## the gas-phase dissociative electron attachment e⁻ + Zn(SiCl3)Cl → Zn(SiCl3) + Cl⁻
B2GP-PLYP-D3(BJ)//ωB97X-D3(BJ) results
remark: not checked against measurements
thermochemical threshold energy at 0 K: 0.90 eV

## amorphous SiO2 with 4.1 OH/nm², reaction O-H* + TiI4 → O-TiI3* + HI, 10 Pa gas pressure, 1.45 nm² cell
transition-state theory on rev-vdW-DF2//r²SCAN+rVV10 results
remark: this method missed its lab check on sticking probabilities; a lower path may exist; one patch of a glass that a learned potential made; the slab has a lower form
log10 of the net rate per site in s⁻¹, ignoring competing reactions (150 °C): 1.5
log10 of the net rate per site in s⁻¹, ignoring competing reactions (250 °C): 0.8
log10 of the net rate per site in s⁻¹, ignoring competing reactions (350 °C): 0.3
log10 of the net rate per site in s⁻¹, ignoring competing reactions (450 °C): 0.0

## initially clean rutile TiO2(110) with 5.2 adsorbed HF molecules per nm², surface unit cell of 1.15 nm²
r²SCAN+rVV10 results
remark: a rebuilt layer, which a real surface needn't reach; sensitive to the slab's thickness
mean Bader charge (added F bonded to 2 Ti): -0.72 e
mean F-Ti bond length (added F bonded to 2 Ti): 1.988 Å

## the reaction Hf(CH3NCH2)(N(CH3)2)* → Hf(N(CH3)2)* + CH3NCH2* on Si-terminated HfSi(210) (axes b < c < a)
rev-vdW-DF2 results
remark: this method missed its lab check
activation barrier from the adsorbed reactant: 1.65 eV

## Hf0.5Zr0.5O2 (Pca2₁) doped with Ti at 6.25% of the cation sublattice, biaxially strained (-3%) (111) film, single Hf15Zr15Ti2O64 SQS, coherent polarization reversal, O-crossing path through Pbcm (cation planes traversed)
DFT-r2SCAN results
remark: not checked against measurements
switching barrier: 118.0 meV per formula unit
energy of the reversed state relative to the start, with the dopants left in place: -4.2 meV per formula unit
spontaneous polarization (half the charge switched along c): 67.1 μC/cm²

## Si-Cl cleavage by HF(aq) in SiH3-Cl, 3 additional explicit H₂O, etchant at 1 mol L⁻¹, associative reaction path
LC-ωPBE-D3(BJ)/SMD//B3LYP-D4 results
remark: this method missed its lab check
Gibbs energy of the reactant complex relative to the separated reactants (25 °C): 24.9 kJ/mol
Gibbs energy of the first transition state relative to the separated reactants (Si-F forms and 2 H transfers, 25 °C): 28.1 kJ/mol
Gibbs energy of the intermediate relative to the separated reactants (adduct, 25 °C): 16.1 kJ/mol
Gibbs energy of the product complex relative to the separated reactants (25 °C): -4.1 kJ/mol

## gas-phase reaction AlH2(dmap) → AlH2(CH3N(CH2)CH3) + CH3CHO, dmap: 1-dimethylamino-2-propoxide
r²SCAN-D4//PBE0-D3(BJ) results
remark: not checked against measurements
reaction enthalpy at 298 K: 249.4 kJ/mol

## hafnia (space group Pca21), Ag_Hf defect
r²SCAN with HSE06 band edges results
zero phonon line (electron capture at charge -2): 3.06 eV
relaxation energy (electron capture at charge -2): 0.95 eV
mean phonon energy (electron capture at charge -2): 63 meV
lower bound on the Huang Rhys factor (electron capture at charge -2): 15.0
classical barrier to nonradiative capture (electron capture at charge -2): 1.17 eV
emission width at 300 K (electron capture at charge -2): 0.63 eV